First-principles data

| Compound | Symmetry | Method | Result |
|---|---|---|---|
| LiGa3Al2Te2Se6 | C2 | HSE06 hybrid DFT | theoretical direct gap Eg^dir 1.89 eV; theoretical SOC-corrected band gap 1.75 eV |
| Nb₃Al₄O₁₄ | P-1 | HSE06 hybrid DFT | theoretical band gap Eg 1.9 eV |